Calculated properties

Crystal	System	Functional	Remark	Total electron impact ionisation cross-section at 50 eV [Å²]	Total electron impact ionisation cross-section at 70 eV [Å²]	Total electron impact ionisation cross-section at 100 eV [Å²]	Total electron impact ionisation cross-section at 200 eV [Å²]	Total electron impact ionisation cross-section at 500 eV [Å²]	Total electron impact ionisation cross-section at 1000 eV [Å²]
gaseous LuCl	name: lutetium monochloride	binary-encounter-Bethe (BEB) theory on G0W0 levels//ωB97X-D3(BJ)	not checked against measurements	8.86	8.96	8.52	6.80	4.33	2.86
gaseous TaF3	name: tantalum trifluoride	binary-encounter-Bethe (BEB) theory on G0W0 levels//ωB97X-D3(BJ)	not checked against measurements	7.18	7.97	8.18	7.14	4.58	2.88